Within DFT-PBEsol, the (11-20) surface of NaCrS2 (space group P-3m1) (7.0 Å film) is found to have a maximum site-projected spin moment of 2.737 Bohr magnetons.
A (100)-oriented film of CoGe (cobalt monogermanide) (thickness ≈ 11 Å) was studied in DFT-r2SCAN, where its electronic density of states near the Fermi level (within about 0.2 eV) equals 0.623 states/eV per atom.
A neutral missing Al atom (VAl) (next to 2 Cu and 5 Pt) in rhombohedral Al4CuPt3 (space group R3) (supercell of 32 atoms) was studied in AM05 (remark: doubtful), where its electronic density of states near the Fermi level (within about 0.4 eV) equals 0.172 states/eV per atom.
Within DFT-PBEsol, a neutral missing Al atom (VAl) (site 1 of 2) in monoclinic Al2Ga3InN6 (space group Cm) (36-atom cell, chemical potentials of the pure elements) is found to have a ΔE_f of 9.1 eV.
Within DFT-r2SCAN, triclinic PtPdSe2S2 (space group P-1) is found to have an electron effective mass of 0.61 m_e.
Within PBE0@PBE, a (100)-oriented surface of orthorhombic SiGe (space group Ama2) (7.8 Å thick hydrogen-passivated film) is found to have a VBM depth below vacuum of 5.2 eV.
A neutral Bi antisite on the Te site (BiTe) in tetragonal BiCuOTe (space group P4/nmm) (supercell of 32 atoms) was studied in DFT-PBE (remark: doubtful: the average over energy may be far from the value at the Fermi level itself, and can even change the other way), where its electronic density of states near the Fermi level (within about 0.4 eV) equals 0.171 states/eV per atom.
Within DFT-r2SCAN, monoclinic MoCr2S6 (space group C2/m) is found to have an electronic density of states near the Fermi level (within about 0.2 eV) of 0.471 states/eV per atom, an electron spin polarization in an energy window around E_F of 17.36 % and a maximum site-projected spin moment of 1.873 Bohr magnetons.
Within DFT-PBEsol, Sc substituting for Nb in a sheet of NbWS4 (1 in 6) is found to have a work function of 6.0 eV.
Within PET-OMat-S (machine-learned potential), rhombohedral Fe6RuOsC8 (space group R3) is found to have a G_VRH of 110.5 GPa, a polycrystalline Young's modulus (Hill) of 281.0 GPa, a second-order elastic constant C11 of 383.1 GPa, a second-order elastic constant C12 of 134.0 GPa, a second-order elastic constant C13 of 84.39 GPa and a second-order elastic constant C33 of 477.2 GPa.
Within PBE0@PBE, a (010)-oriented surface of orthorhombic GeSiO4 (space group Cmmm) (12.3 Å thick film) is found to have a computed minimum vertical band gap of 5.018 eV.
triclinic SnBaNaKO4 (space group P-1) was studied in PBE+D3(BJ) (remark: doubtful), where its hole eff. mass (directional harmonic avg.) equals 1.503 m_e.
La2NbCrGe6 (space group P-3m1) was studied in DFT-r2SCAN (remark: doubtful: it includes the strain energy of another functional's geometry), where its E_mix (ref. LaCrGe3 and LaNbGe3, both P63/mmc) equals 45.46 meV atom⁻¹.
hexagonal Al2CO (aluminium monoxycarbide) (space group P-6m2) was studied in DFT-r2SCAN, where its a equals 3.443 Å and its lattice parameter c equals 4.052 Å.
Within DFT-PBE, cubic Ga4SbP3 (space group P-43m) is found to have an E_form of -0.3 eV atom⁻¹.
Within DFT-r2SCAN, a (110)-oriented surface of chalcopyrite lithium selenogallate (8.3 Å thick film) is found to have an E_vac − E_CBM of 3.4 eV.